First-principles data

Neutral Ru_i in La-Ta-Ru compound LaTa2Ru3 [P4/mmm] (24-atom cell, from the pure elements) was studied in rev-vdW-DF2 (remark: doubtful: it includes the strain energy of another functional's geometry), where its E_f equals 4.3 eV. The (100) surface of Ca2AsH [P4/nmm] (8.7 Å film) was studied in DFT-LDA, where its EA equals 2.1 eV.